NaO₈ScW₂ (I-4)
functional: DFT-HSE06
cell volume per atom: 12 Å3/atom